DFT results

| crystal | symmetry | method | calculated smallest valence-to-conduction band gap at the same k-point [eV] |
|---|---|---|---|
| BiSbP2Te6 | Cm | LAK | 0.350 |